| Formula | System | Method | Remark | Result |
|---|---|---|---|---|
| a-In–Ga–Zn–O with cation ratio In:Ga:Zn = 1:4:1 | O atom (bonded to 3 Ga; 3.75 Å from the defect) at an O vacancy (charge +2; the missing O was bonded to 3 Ga; nearest metals Ga at 2.4 Å, Ga at 2.7 Å, Ga at 2.9 Å, Ga at 3.3 Å and Ga at 3.5 Å) | HSE06 on r2SCAN geometries | such values missed their lab check; a learned potential made the glass | ¹⁷O quadrupole coupling C_Q (eQV_zz/h) 6.28 MHz |
| amorphous In-Ga-Zn oxide (In:Ga:Zn = 4:1:1) | O atom (bonded to 3 In and 1 Ga; 2.87 Å from the defect) at an O vacancy with one H 4.1 Å away (charge -1; as H on metal; the missing O was bonded to 3 In and 1 Ga; the metals nearest to the vacant site are In at 1.6 Å, In at 1.7 Å, In at 2.5 Å, In at 3.3 Å and In at 3.4 Å) | LAK on r2SCAN geometries | such values missed their lab check; a learned potential made the glass; it may ionize in a larger cell; metals trap two of the electrons, and in HSE06 such forms are almost never as stable as charge +1 | ¹⁷O quadrupole coupling C_Q (eQV_zz/h) -1.92 MHz |
| amorphous In-Ga-Zn oxide (In:Ga:Zn = 1:1:4) | O atom (bonded to 1 In and 3 Zn; to 2 In and 2 Zn without the defect; 2.72 Å from the defect) at an O vacancy (charge +2; the missing O was bonded to 4 Zn; nearest metals Zn at 1.9 Å, Zn at 2.0 Å, Zn at 2.2 Å, Zn at 2.5 Å and Zn at 3.4 Å) | HSE06 on r2SCAN geometries | such values missed their lab check; a learned potential made the glass; includes a lasting rearrangement of the glass | ¹⁷O quadrupole coupling C_Q (eQV_zz/h) 3.13 MHz |
| amorphous Ga-Zn-O with Ga:Zn = 1:1 | O atom (bonded to 1 Ga and 3 Zn; 3.10 Å from the defect) at an O vacancy (charge 0; the missing O was bonded to 2 Ga and 1 Zn; nearest metals Ga at 1.5 Å, Ga at 1.6 Å, Zn at 2.3 Å, Zn at 3.3 Å and Ga at 3.6 Å) | LAK on r2SCAN geometries | such values missed their lab check; a learned potential made the glass | ¹⁷O quadrupole coupling C_Q (eQV_zz/h) -2.05 MHz |
| amorphous Ga2O3 | O atom (bonded to 3 Ga at 1.86 to 2.03 Å), defect-free, quenched sample 8 | r²SCAN | such values missed their lab check; a learned potential made the glass | ¹⁷O quadrupole coupling C_Q (eQV_zz/h) 5.16 MHz; asymmetry parameter η of the electric field gradient tensor 0.58 |
| amorphous In-Zn-O with In:Zn = 5:1 | O atom (bonded to 4 In; to 3 In without the defect; 3.68 Å from the defect) at an O vacancy with one H 2.8 Å away (charge -1; as H on metal; the missing O was bonded to 3 In; the metals nearest to the vacant site are In at 1.5 Å, In at 1.9 Å, In at 2.3 Å, In at 2.8 Å and In at 3.4 Å) | r²SCAN | such values missed their lab check; a learned potential made the glass; metals trap two of the electrons, and in HSE06 such forms are almost never as stable as charge +1 | ¹⁷O quadrupole coupling C_Q (eQV_zz/h) 4.19 MHz; asymmetry parameter η of the electric field gradient tensor 0.30 |
| amorphous Ga-Zn oxide (Ga:Zn = 2:1) | O atom (bonded to 2 Ga and 1 Zn; 3.84 Å from the defect) at an O vacancy with one H 4.1 Å away (charge -1; as H on metal; the missing O was bonded to 2 Ga and 1 Zn; the metals nearest to the vacant site are Zn at 1.3 Å, Ga at 1.4 Å, Ga at 2.5 Å, Ga at 3.3 Å and Ga at 3.7 Å) | LAK on r2SCAN geometries | such values missed their lab check; a learned potential made the glass; metals trap two of the electrons; includes a lasting rearrangement of the glass | ¹⁷O quadrupole coupling C_Q (eQV_zz/h) 4.77 MHz |
| amorphous In-Ga-O with In:Ga = 1:2 | O atom (bonded to 1 In and 2 Ga; 2.81 Å from the defect) at an O vacancy with one H 2.3 Å away (charge -1; as H on metal; the missing O was bonded to 1 In and 3 Ga; the metals nearest to the vacant site are Ga at 1.6 Å, Ga at 1.7 Å, Ga at 2.3 Å, In at 2.7 Å and Ga at 3.3 Å) | HSE06 on r2SCAN geometries | such values missed their lab check; a learned potential made the glass; metals trap two of the electrons, and in HSE06 such forms are almost never as stable as charge +1 | ¹⁷O quadrupole coupling C_Q (eQV_zz/h) 5.83 MHz |
| amorphous In-Ga-O with In:Ga = 2:1 | O atom (bonded to 2 In and 1 Ga at 1.87 to 2.11 Å), no defects, quench #6 | HSE06 on r2SCAN geometries | such values missed their lab check; a learned potential made the glass | ¹⁷O quadrupole coupling C_Q (eQV_zz/h) 4.78 MHz |
| a-In–Ga–Zn–O with cation ratio In:Ga:Zn = 10:1:1 | O atom (bonded to 3 In and 1 Zn at 1.94 to 2.38 Å), no defects, quench #5 | HSE06 on r2SCAN geometries | such values missed their lab check; a learned potential made the glass | ¹⁷O quadrupole coupling C_Q (eQV_zz/h) -1.91 MHz |
| amorphous In-Ga-O with In:Ga = 1:1 | O atom (bonded to 1 In and 2 Ga; 3.65 Å from the defect) at an O vacancy with one H 2.1 Å away (charge -1; as H on metal; the missing O was bonded to 1 In and 2 Ga; the metals nearest to the vacant site are Ga at 1.4 Å, In at 1.7 Å, Ga at 2.5 Å, Ga at 3.4 Å and Ga at 3.4 Å) | HSE06 on r2SCAN geometries | such values missed their lab check; a learned potential made the glass; the structure isn't a minimum in HSE06; metals trap two of the electrons, and in HSE06 such forms are almost never as stable as charge +1 | ¹⁷O quadrupole coupling C_Q (eQV_zz/h) 6.52 MHz |
| amorphous In-Zn-O with In:Zn = 1:5 | O atom (bonded to 1 In and 3 Zn; 3.13 Å from the defect) at an O vacancy (charge 0; the missing O was bonded to 2 In and 2 Zn; nearest metals In at 1.7 Å, Zn at 1.9 Å, Zn at 2.1 Å, In at 2.9 Å and Zn at 3.2 Å) | HSE06 on r2SCAN geometries | such values missed their lab check; a learned potential made the glass; it may ionize in a larger cell | ¹⁷O quadrupole coupling C_Q (eQV_zz/h) 1.98 MHz |